Calculated properties

Compound  Symmetry  Case  Functional  Remark  Result
monoclinic Rh$_{2}$Pt$_{4}$In$_{5}$Sn$_{3}$  No. 6  -  PET-OMat-S (machine-learned potential)  -  bulk modulus 99 GPa
Pt2PdNi6  P42/mnm  (100) surface, 15.3 Å film  PBEsol  -  surface energy 2.57 J/m²
monoclinic MoVPt$_{2}$Se$_{8}$  No. 3  sheet, N = 2 layers  r2SCAN  -  largest spin moment on one atom 0.629 μB
monoclinic SrCuInS$_{3}$  No. 11  (001) face, t$_{film}$ = 8.1 Å  PBEsol+U  doubtful: it includes the strain energy of another functional's geometry  surface energy 0.46 J/m²
monoclinic ScAlNb$_{2}$O$_{8}$  No. 8  -  PBEsol  -  calculated widest gap near the Fermi level 3.278 eV; calculated gap between filled and empty levels 3.278 eV
monoclinic Au$_{3}$Sn$_{2}$Bi$_{2}$  No. 12  (110) face, t$_{film}$ = 12.1 Å  BEEF-vdW  -  work function 4.54 eV
CsLuTe2  R-3m  -  PBEsol  without LO-TO splitting  highest zone-center phonon 142 cm⁻¹
monoclinic Al$_{2}$Te$_{2}$ClI  No. 8  Si at the Al position ($\mathrm{Si_{Al}}$) (next to 1 Cl), substituted fraction x = 1/12  HSE06+D3(BJ)  -  calculated widest gap near the Fermi level 1.785 eV; calculated gap between filled and empty levels 0.000 eV
orthorhombic LaPt$_{3}$Al$_{2}$  No. 63  (110) face, t$_{film}$ = 12.7 Å  MACE-MPA-0 (machine-learned potential)  -  surface energy 1.30 J/m²
orthorhombic AlB$_{3}$N$_{3}$P  No. 44  -  rev-vdW-DF2  -  volume 15.1 Å³ per atom
rhombohedral BaSrNCl  No. 160  (11$\bar{2}$0) face, t$_{film}$ = 15.7 Å  HSE12s  -  electron affinity 1.18 eV
orthorhombic TaAsTe  No. 71  -  PBEsol  -  volume 20.5 Å³ per atom
orthorhombic Ba$_{2}$Pd$_{4}$SnSb$_{3}$  No. 21  Pt at the Pd position ($\mathrm{Pt_{Pd}}$) (site 2 of 3), substituted fraction x = 1/12  HSEsol  -  density of states within about 0.4 eV of the Fermi level 0.411 states/eV per atom
tetragonal ZrNb$_{2}$Mo  No. 123  -  LDA  -  density of states within about 0.2 eV of the Fermi level 1.198 states/eV per atom; mean Fermi velocity 4.236 10⁵ m/s
RhPdAs  P4/nmm  (100) surface, 9.6 Å film  MS-B86bl  -  work function 4.59 eV
tetragonal Mo$_{5}$RuAl$_{2}$  No. 115  neutral Al-on-Mo antisite ($\mathrm{Al_{Mo}}$) (site 1 of 2), 32-atom host supercell, chemical potentials taken from the elemental phases  r2SCAN  -  formation energy -0.26 eV
Hf3Ti2Sb3  P63/mcm  neutral Sb-on-Ti antisite, 32-atom cell, from the pure elements  r2SCAN+SOC  doubtful: it includes the strain energy of another functional's geometry  formation energy 3.60 eV
VMn2Ga  Fm-3m  (110) surface, 4.1 Å film  PBEsol  doubtful  surface energy 2.36 J/m²
monoclinic HfSnSSe$_{3}$  No. 10  -  r2SCAN+D3(BJ)  -  calculated gap between filled and empty levels 0.000 eV
hexagonal Au$_{3}$Zn  No. 187  (11$\bar{2}$0) face, t$_{film}$ = 5.8 Å  PBEsol  -  work function 4.88 eV
triclinic Ba$_{3}$SrCu$_{4}$O$_{6}$  No. 1  -  optB88-vdW  doubtful: it includes the strain energy of another functional's geometry  energy of mixing from Ba2Cu2O3 and Sr2Cu2O3 in the C2/m structure 4.132 meV/atom
monoclinic Fr$_{2}$AlSb$_{2}$  No. 15  Pb at the Al position ($\mathrm{Pb_{Al}}$), substituted fraction x = 1/6  PET-MAD-S 1.6 (machine-learned potential)  -  substitution energy 0.42 eV
tetragonal La$_{3}$Zn$_{2}$  No. 139  (101) face, t$_{film}$ = 11.0 Å  HSE06  -  density of states within about 0.2 eV of the Fermi level 0.835 states/eV per atom
tetragonal Pd$_{2}$Zn$_{5}$  No. 127  (100) face, t$_{film}$ = 13.1 Å  MACE-MPA-0 (machine-learned potential)  -  surface energy 1.04 J/m²